Crystal	Method	Remark	Work of separation [J/m²]
P4/mmm FePd(001) on P63mc ZnO(11-20)	r²SCAN+rVV10	this method failed a lab check: work of separation	1.96